[PBEsol on HSE06 geometries] monoclinic HfO2 (P2_1/c), C-Ti pair (C_O–Ti_Hf), charge +1, spin 1/2, on the O site with 3 Hf at a mean 2.08 Å, about C1 symmetry, nucleus: Ti with 1 C at 1.96 Å and 6 O at 1.99 to 2.23 Å, part of the defect, 1.96 Å from the atom with the most spin (remark: this charge is never the stable one): spin-up minus spin-down electron count in the atom's Voronoi cell = 0.144 electrons